DFT results

r²SCAN+rVV10 gives a surface O atom (bonded to Si, and to Si of the adsorbate; level with the adsorbate-free surface's top heavy atom) beside the adsorbed product of the step O-SiMe2(NMe2)* + O3 → O-SiMe2(NMeCH2-OOOH)* (earlier: SiMe2(NMe2)2 binds at O-H and loses NMe2 as HNMe2) on SiO₂(101) (α-cristobalite, single SiOH: 4.9 nm⁻²) (coverage 0.61 per nm²) (remark: the product may have lower forms) a bonded O–Si distance of 1.61 angstrom and an O–Si bond length to the adsorbate of 1.64 angstrom.